DFT results

[DFT (PBE)] Ru2TaTi (P2/m): mean distance from the Ru site to its 12 nearest neighbours = 2.832 Å
[MACE-MPA-0 (machine-learned potential)] Ni7Cu (Fm-3m): volume = 11.0 Å³ per atom
[DFT (PBE)] calcium hydride chloride (P4/nmm), on the lattice of SrHCl (remark: without LO-TO splitting): highest zone-center phonon = 888 cm⁻¹
[DFT (PBEsol)] Sn2ZnMgO6 (R3): formation energy = -1.87 eV per atom